{"formula": "LuCuP2Se6", "sg": "P-31c, #163", "xc": "r²SCAN+D3(BJ)", "CBM effective mass [m_e]": 0.78}
{"formula": "zirconium platinum nickel silicide Zr3Pt2NiSi3", "sg": "P3m1, #156", "xc": "PBEsol", "remark": "doubtful", "average high-frequency dielectric constant": 17.74, "long-wavelength index of refraction (isotropic average)": 4.212}
{"formula": "hafnium triselenide", "sg": "P21/m, #11", "case": "-2% biaxial strain parallel to (001)", "xc": "HSE06+D3(BJ)", "calculated minimum direct energy gap [eV]": 1.080}
{"formula": "Hf-V-In compound HfV2In", "sg": "P4/mmm, #123", "case": "constrained to the HfZr2In lattice", "xc": "r²SCAN", "transverse acoustic velocity v_T in polycrystalline form [km/s]": 2.198, "Debye temperature Θ_D from the average sound velocity [K]": 256.5}
{"formula": "scandium iron gallium germanide Sc2FeGa4Ge2", "sg": "I4/mmm, #139", "xc": "HSE06", "E_form [eV/atom]": -0.35}
{"formula": "C7H10O5", "sg": "P1, #1", "case": "P = 1 GPa", "xc": "r²SCAN+D3(BJ)", "remark": "without LO-TO splitting", "highest-frequency Γ mode without LO–TO splitting [cm^-1]": 3222}
{"formula": "LuSbO3", "sg": "R3m, #160", "xc": "PBEsol", "average high-frequency dielectric constant": 4.208, "long-wavelength index of refraction (isotropic average)": 2.051, "n_e − n_o": -0.073}
{"formula": "MgZn4STe4", "sg": "I-4m2, #119", "xc": "PBEsol", "average volume per atom [Å³ per atom]": 27.0}
{"formula": "Ti5V2", "sg": "R-3m", "xc": "PET-OMat-S (machine-learned potential)", "elastic stiffness c44 [GPa]": 36.38, "ν (Hill average)": 0.395, "longitudinal sound velocity v_l (polycrystalline) [km/s]": 5.361, "transverse acoustic velocity v_T in polycrystalline form [km/s]": 2.234, "Debye temperature Θ_D from the average sound velocity [K]": 297.1}
{"formula": "Zr-Mo-Co-Cu compound Zr3MoCo2Cu2", "sg": "P4mm, #99", "xc": "SevenNet-l3i5 (machine-learned potential)", "remark": "doubtful: it relaxed to a cell whose proportions differ from the given one's by over 8%", "E_form [eV/atom]": -0.08}
{"formula": "WSe3", "sg": "P4/mbm", "xc": "PBEsol", "average volume per atom [Å³ per atom]": 35.3}
{"formula": "Mn-Fe-Pt-Ni compound MnFePtNi", "sg": "Pmmm, #47", "xc": "WC", "remark": "doubtful: it includes the strain energy of another functional's geometry", "E_form [eV/atom]": -0.19}